We ran rMS-RPBEl on Ti2Mo2Cu in I4/mmm and found that its mean atomic volume is 15.3 Å^3/atom.

When 1T-SiTe<sub>2</sub> in P-3m1 (+1% strain applied along the [11-20] axis) is calculated with rVV10, the mean atomic volume is 28.8 Å^3/atom.

When BeAg₂GeTe₄ in I4̄2m, No. 121 is calculated with PBEsol, the mean atomic volume is 28.0 Å^3/atom.

When MgTiIrGa in F-43m (-1% uniaxial strain along [111]) is calculated with HSE06, the mean atomic volume is 14.7 Å^3/atom.